Calculated properties

We ran optB86b-vdW on Nb2WMo4 (Fmm2) and found that its mean density of states in a window of roughly ±0.4 eV centred on E_F is 0.593 states/eV per atom.